DFT results

At the HSE06 at r2SCAN's lattice level, Ge on Si's site next to N on Si's site in diamond cubic Si (space group Fd-3m) (charge -1, C3v symmetry) shows an average N–Si bond length (3 bonds of the defect N, 64-site supercell, single k-point) of 1.831 angstrom.